SiC3N4 in Pm / PBEsol+D3 (remark: doubtful: it includes the strain energy of another functional's geometry) / energy relative to the composition-weighted average of CN and SiN in their Pnnm forms: 229.0 meV per atom